First-principles data

1. GeZnO₂ (space group P3m1): DFT (PBE) formation energy -1.04 eV/atom